Computed values

## film of crystalline Nb on a-HfSiO4, with 7 O/nm² at the interface
DFT-r2SCAN results
remark: a learned potential made the glass; this method failed its lab check
effective work function: 4.178 eV

## film of Hf3Ti on a-HfSiO4
DFT-r2SCAN results
remark: a learned potential made the glass; this method failed a lab check: effective work function on HfO₂
effective work function: 3.931 eV

## film of crystalline Tc on a-HfO2, with 7 O/nm² at the interface
DFT-r2SCAN results
remark: a learned potential made the glass; this method failed its lab check
effective work function: 4.879 eV

## film of crystalline Nb3Ta on a-ZrO2
DFT-r2SCAN results
remark: a learned potential made the glass; this method failed its lab check
effective work function: 3.587 eV

## crystalline Ru3Cd on amorphous HfO2 with 4.5 O/nm² between them
DFT-r2SCAN results
remark: a learned potential made the glass; this method failed its lab check
effective work function: 5.105 eV

## film of crystalline TiN on a-ZrO2, with 4.5 O/nm² at the interface
DFT-r2SCAN results
remark: a learned potential made the glass; this method failed its lab check
effective work function: 4.683 eV

## Zr3Ti on amorphous Al2O3
DFT-r2SCAN results
remark: a learned potential made the glass; this method failed a lab check: effective work function on HfO₂
effective work function: 3.692 eV

## film of IrTi on a-SiO2
DFT-r2SCAN results
remark: a learned potential made the glass
effective work function: 4.013 eV
work function of the parted electrode: 3.638 eV

## crystalline Hf3AlN4 on amorphous HfSiO4 with 2 O/nm² between them
DFT-r2SCAN results
remark: a learned potential made the glass; this method failed its lab check
effective work function: 3.785 eV

## film of RhZr on a-Al2O3
DFT-r2SCAN results
remark: a learned potential made the glass; this method failed a lab check: effective work function on HfO₂
effective work function: 3.814 eV

## film of largely disordered CuLu on a-HfO2, with 4.5 O/nm² at the interface
DFT-r2SCAN results
remark: a learned potential made the glass; this method failed its lab check
effective work function: 3.648 eV

## film of largely disordered Sr on a-Al2O3, with 2 O/nm² at the interface
DFT-r2SCAN results
remark: a learned potential made the glass; this method failed its lab check
effective work function: 3.181 eV

## crystalline MoTaC2 on amorphous ZrO2 with 2 O/nm² between them
DFT-r2SCAN results
remark: a learned potential made the glass; this method failed its lab check
effective work function: 4.816 eV

## film of Mo3Al on a-HfSiO4
DFT-r2SCAN results
remark: a learned potential made the glass; this method failed a lab check: effective work function on HfO₂
effective work function: 3.997 eV

## AgRu on amorphous ZrO2
DFT-r2SCAN results
remark: a learned potential made the glass; this method failed a lab check: effective work function on HfO₂
effective work function: 3.963 eV

## film of Ru3Re on a-SiO2
DFT-r2SCAN results
remark: a learned potential made the glass
effective work function: 4.312 eV
work function of the parted electrode: 4.427 eV
unrelaxed work of separation: 0.954 J/m²

## crystalline MoAlN2 on amorphous ZrO2 with 7 O/nm² between them
DFT-r2SCAN results
remark: a learned potential made the glass; this method failed its lab check
effective work function: 4.668 eV

## film of BaRu on a-Al2O3
DFT-r2SCAN results
remark: a learned potential made the glass; this method failed a lab check: effective work function on HfO₂
effective work function: 3.315 eV

## film of largely disordered Pb3Al on a-ZrO2
DFT-r2SCAN results
remark: a learned potential made the glass; this method failed its lab check
effective work function: 3.873 eV

## film of crystalline Ta3Ru on a-HfSiO4, with 7 O/nm² at the interface
DFT-r2SCAN results
remark: a learned potential made the glass; this method failed its lab check
effective work function: 4.659 eV

## crystalline NbN on amorphous Al2O3
DFT-r2SCAN results
remark: a learned potential made the glass; this method failed its lab check
effective work function: 3.476 eV

## AlIr on amorphous ZrO2
DFT-r2SCAN results
remark: a learned potential made the glass; this method failed a lab check: effective work function on HfO₂
effective work function: 4.093 eV

## film of crystalline MoPt on a-Al2O3, with 7 O/nm² at the interface
DFT-r2SCAN results
remark: a learned potential made the glass; this method failed its lab check
effective work function: 5.960 eV

## film of crystalline ScZrN2 on a-HfO2, with 7 O/nm² at the interface
DFT-r2SCAN results
remark: a learned potential made the glass; this method failed its lab check
effective work function: 6.065 eV